Simulation summary

Task: estimate the RPBE ΔSCF on r²SCAN+rVV10 geometries result for an O atom (bonded to O, and to Ru of the surface) of intact adsorbed O3 on Ru(0001), with a quarter layer of O in hcp hollows (2×2) (coverage 0.99 per nm²) (remark: at best metastable, as a reacted form is lower).
Answer: core-level O 1s binding energy (from the Fermi level, calibrated to one measured line) 530.92 eV

Q: What does PBEsol on HSE06 geometries give for the complex formed by a gallium vacancy and substitutional silicon on the gallium site in hexagonal gallium nitride (charge -1, spin 1/2, about C1 symmetry, nucleus: N with 3 Ga at 1.92 to 1.93 Å, with the most spin)?
A: The isotropic ¹⁴N hyperfine coupling a is 23.0 MHz, the axial ¹⁴N hyperfine coupling b (A∥ = a + 2b) is 27.6 MHz, the quadrupole coupling eQVzz/h of ¹⁴N is 2.11 MHz and the net spin on the atom (in its Voronoi cell) is 0.610 electrons.

Task: estimate the r²SCAN+rVV10 result for a freestanding (111)-oriented film of cubic ZrO$_2$ (P$\bar{4}$3m, 5 cation layers thick) (at +3% biaxial strain, bare, held to its symmetry) (remark: the same calculation in HSE06 missed its lab check; keeps its phase only while its symmetry is held; the k-mesh can miss a band edge).
Answer: ionisation energy (from the bulk band edge, polarization's positive face) 7.38 eV and ionisation energy (from the bulk band edge, polarization's negative face) 7.29 eV

Q: What does r²SCAN+rVV10 give for the ligand transfer Cl* + Hhfac → hfac* + HCl, which hands hfac to a top Hf atom (originally bonded to 4 O and 3 Cl) on surface-chlorinated monoclinic HfO$_2$($\bar{1}$11) (Cl coverage: 9.2 atoms/nm²) (surface area of 1.31 nm² per cell) (remark: includes the strain of a crowded layer)?
A: The zero-point correction to the adsorption energy before reaction is 0.01 eV.

Q: What does harmonic transition-state theory on rev-vdW-DF2 give for the formation of adsorbed 1,3-cyclohexadiene and H* from cyclo[CH$_2$CH$_2$CH$_2$CHCHCH]* on Rh(111) (chd: 1,3-cyclohexadiene) (remark: this method missed its lab check on barriers)?
A: The log10 of the forward rate constant in s⁻¹ (200 °C) is 8.7, the log10 of the forward rate constant in s⁻¹ (300 °C) is 9.4, the log10 of the forward rate constant in s⁻¹ (400 °C) is 10.0 and the log10 of the backward rate constant in s⁻¹ (300 °C, per site at unit coverages) is 6.7.

Q: What does HSE06+D3(BJ)//r²SCAN+rVV10 give for a 6-atom Ni cluster on the hydroxylated α-Al$_2$O$_3$(0001) surface (bridging OH density 15.3 nm⁻²) (non-reacted adsorption configuration) (remark: the same calculation in r2SCAN+rVV10 missed its lab check; the flat form isn't level)?
A: The energy of the heaped or upright form less the flat-lying form is 0.62 eV.

Task: estimate the transition-state theory on HSE06-D3(BJ)//r²SCAN+rVV10 result for the reaction OH* + EtOH → OEt* + H2O (EtOH = ethanol) on methyl-functionalized amorphous SiO$_2$ (model of SiOCH) with 2.8 Si-CH$_3$/nm² and 1.4 OH/nm² (1.45 nm² slab cell, gas phase at 10 Pa) (remark: r2SCAN+rVV10 missed its lab check on sticking probabilities; one patch of a glass that a learned potential made; the slab may have a lower form; with estimated vibrations).
Answer: Arrhenius activation energy of the reaction from the adsorbed state (250 °C) 1.24 eV, log10 of the rate constant of the reaction from the adsorbed state in s⁻¹ (250 °C) -0.3, log10 of the reverse rate constant in s⁻¹ (250 °C) 3.2 and log10 of the reaction probability per collision (250 °C) -10.4

Task: estimate the r2SCAN result for slip by 1/2[1-10] on (111) in Cu3Pt in Pm-3m (between atomic planes 2.13 Å apart) (remark: not checked against measurements).
Answer: unstable stacking fault energy (also relaxed sideways) 312 mJ/m² and fraction of the slip at the energy's maximum (also relaxed sideways) 0.72